formula	space group	system	theory	remark	W_sep(with Fe) − W_sep(pure) per Fe atom for rigid cleavage [eV]	ideal cleavage strength (rigid separation, estimated at the opening where the r2SCAN stress peaks) [GPa]	relative shift of the maximum traction from the pure-crystal value, estimated at the opening of maximum traction in r2SCAN [%]
copper	Fm-3m	cleavage along a (111) plane doped with Fe at Cu sites, 4.52 Fe per nm² or 1 per 4 primitive cells of the plane, neutral cell, cut between atomic planes 2.06 Å apart	PBEsol on rescaled r²SCAN geometries	not checked against measurements	0.15	24.6	3.6